Simulation summary

| Crystal | Space group | Case | Functional | Remark | Result |
|---|---|---|---|---|---|
| rhombohedral ZnCN₂ (zinc carbodiimide) | R3̄m | (112̄0)-oriented surface, thickness t = 9.7 Å | HSE06 | - | calculated smallest direct gap 3.604 eV |
| tetragonal AlSc₂Y | P4/mmm | point defect V_Al (q = 0), 32-atom cell, chemical potentials of the pure elements | HSE06 | doubtful: it includes the strain energy of another functional's geometry | defect formation energy 3.49 eV |